First-principles data

DFT-r2SCAN predicts that the V-Fe-Ni compound V2Fe3Ni3 (Pmmm, #47) has a log moment slope with log volume of 1.53 and a hydrostatic bulk modulus of 177 GPa.